ZrTiS2Se2 [P3m1], -3% biaxial strain in the (0001) plane; PBE+D3(BJ); energy relative to the unstrained cell: 17.20 meV/atom; mean in-plane stress, positive in tension: -4.297 GPa
trigonal Mo2SSe3 [P-3m1], -1.6% (0001) biaxial strain; PET-OMat-S+D3(BJ) (machine-learned potential); energy relative to the unstrained cell: 6.941 meV/atom; mean in-plane stress, positive in tension: -3.724 GPa